hydroxyl-terminated monoclinic-phase HfO2(001) carrying 7.6 bridging OH groups per nm², after 0.9 OH groups per nm² were each replaced by one Br, 1.05 nm² surface cell / RPBE//r²SCAN+rVV10 / change in the vacuum level from the unmodified surface, with potentials aligned deep in the slab 0.26 eV
AlN(10-10), with one NH2 on each top Al and one H on each top N, after replacing 6.5 NH2 per nm² by Cl, 0.93 nm² surface cell / HSE06//r²SCAN+rVV10 / change in the vacuum level from the unmodified surface, with potentials aligned deep in the slab 2.49 eV
Si0.5Ge0.5(100)-(2×1) surface with one H on each dimer atom, after I has replaced 3.3 H per nm², 1.23 nm² surface cell / rev-vdW-DF2//r²SCAN+rVV10 (remark: one random arrangement of the alloy; r2SCAN+rVV10 missed its lab check on level shifts) / change in the vacuum level from the unmodified surface, with potentials aligned deep in the slab 0.73 eV
initially clean bixbyite Y2O3(111) after adsorption of 1.5 HCl/nm², 1.94 nm² surface cell / HSE06//r²SCAN+rVV10 / change in the vacuum level from the unmodified surface, with potentials aligned deep in the slab 0.21 eV
initially clean a-Al2O3 after O → 2 F exchange at 0.9 O sites per nm², 1.11 nm² surface cell / rev-vdW-DF2//r²SCAN+rVV10 (remark: a rebuilt layer, which a real surface needn't reach; one patch of a glass that a learned potential made; the slab may be too thin) / change in the vacuum level from the unmodified surface, with potentials aligned deep in the slab -0.07 eV
hydroxylated β-Ga2O3(010), with 5.8 terminal OH and 5.8 bridging OH per nm², after replacing 8.7 OH per nm² by Cl, 1.37 nm² cell / HSE06//r²SCAN+rVV10 (remark: a rebuilt layer, which a real surface needn't reach) / change in the vacuum level from the unmodified surface, with potentials aligned deep in the slab 1.70 eV
rearranged clean β-Si3N4(0001) following N → 3 F substitution at 5.3 sites/nm², 1.50 nm² surface cell / r²SCAN+rVV10 (remark: a rebuilt layer, which a real surface needn't reach) / change in the vacuum level from the unmodified surface, with potentials aligned deep in the slab 1.35 eV
H-terminated Si(111) (one H per top Si atom) with 5.2 HF per nm² adsorbed, 1.15 nm² surface cell / r²SCAN+rVV10 (remark: a rebuilt layer, which a real surface needn't reach; this method missed its lab check on level shifts) / change in the vacuum level from the unmodified surface, with potentials aligned deep in the slab 0.81 eV
surface obtained from bare monoclinic ZrO2(-111) by removing 10.5 O per nm² and filling the vacated sites with S, 1.33 nm² surface cell / HSE06//r²SCAN+rVV10 (remark: a rebuilt layer, which a real surface needn't reach) / change in the vacuum level from the unmodified surface, with potentials aligned deep in the slab 1.26 eV
a rearranged form of amorphous SiO2 with F, after adsorbing 0.7 HF per nm², 1.45 nm² cell / RPBE//r²SCAN+rVV10 (remark: a rebuilt layer, which a real surface needn't reach; one patch of a glass that a learned potential made) / change in the vacuum level from the unmodified surface, with potentials aligned deep in the slab -0.22 eV
initially bare (111)-oriented bixbyite In2O3 after a surface uptake of 13.5 × 10¹⁴ H atoms/cm², 1.78 nm² surface cell / RPBE//r²SCAN+rVV10 (remark: a rebuilt layer, which a real surface needn't reach; electrons probably enter the slab's conduction band, so it's sensitive to the cell and method) / change in the vacuum level from the unmodified surface, with potentials aligned deep in the slab -0.54 eV
initially bare GaN(10-10), after replacing 1.0 N per nm² by 3 Cl each, 0.99 nm² cell / r²SCAN+rVV10 / change in the vacuum level from the unmodified surface, with potentials aligned deep in the slab 1.19 eV
initially bare wurtzite ZnO(10-10), after replacing 3.0 O per nm² by 2 F each, 1.34 nm² cell / r²SCAN+rVV10 / change in the vacuum level from the unmodified surface, with potentials aligned deep in the slab 0.88 eV
4H-SiC(0001) surface with one OH on every topmost Si atom, after substitution of F for 6.1 OH per nm², 0.98 nm² surface cell / RPBE//r²SCAN+rVV10 (remark: on the hexagonally stacked one of this polytype's two terraces; r2SCAN+rVV10 missed its lab check on level shifts; the starting surface has a lower form) / change in the vacuum level from the unmodified surface, with potentials aligned deep in the slab 0.84 eV
rearranged model of amorphous InGaZnO4 with OH termination in which chlorine replaces 0.9 OH groups per square nanometer, 1.16 nm² surface cell / rev-vdW-DF2//r²SCAN+rVV10 (remark: one patch of a glass that a learned potential made) / change in the vacuum level from the unmodified surface, with potentials aligned deep in the slab 0.49 eV
pristine InP(110) after adsorption of 6.1 HF/nm², 1.47 nm² surface cell / RPBE//r²SCAN+rVV10 (remark: r2SCAN+rVV10 missed its lab check on level shifts) / change in the vacuum level from the unmodified surface, with potentials aligned deep in the slab 0.48 eV